Crystal & System & Functional & Hf-N bond length to the leaving ligand in the reactant [Å] & Total bond order to the leaving ligand (Wiberg-Mayer analysis) & Inverse compliance constant of the breaking bond [N/m] & Bader fragment charge of the leaving ligand before dissociation [e] & D$_e$ to unrelaxed fragments [kJ/mol] \\
\hline
the gas-phase reaction Hf(OMe)4(py) → Hf(OMe)4 + pyridine & py: pyridine & PBE0-D3(BJ) & 2.445 & 0.28 & 74 & 0.06 & 109 \\
the gas-phase reaction Hf(NMe2)3(NiPr2) → Hf(NMe2)3 + NiPr2 & - & PBE0-D3(BJ) & 2.035 & 0.97 & 296 & -0.60 & 423 \\
gas-phase reaction Hf(NHMe)(OMe)3 → Hf(OMe)3 + NHMe & - & PBE0-D3(BJ) & 2.032 & 0.97 & 311 & -0.61 & 414 \\
gas-phase reaction Hf(NMe2)(OH)3 → Hf(OH)3 + NMe2 & - & PBE0-D3(BJ) & 2.021 & 0.97 & 324 & -0.59 & 395 \\
gas-phase reaction Hf(NMe2)3 → Hf(NMe2)2 + NMe2 & - & PBE0-D3(BJ) & 2.024 & 1.01 & 302 & -0.62 & 380 \\
gas-phase reaction Hf(CF3)(NMe2)3 → Hf(CF3)(NMe2)2 + NMe2 & - & PBE0-D3(BJ) & 2.009 & 1.05 & 328 & -0.56 & 432 \\
the gas-phase reaction Hf(NHMe)(NMe2)3 → Hf(NMe2)3 + NHMe & - & PBE0-D3(BJ) & 2.036 & 1.00 & 299 & -0.61 & 428 \\
gas-phase reaction HfBr(NMe2)3 → HfBr(NMe2)2 + NMe2 & - & PBE0-D3(BJ) & 2.007 & 1.03 & 330 & -0.56 & 421 \\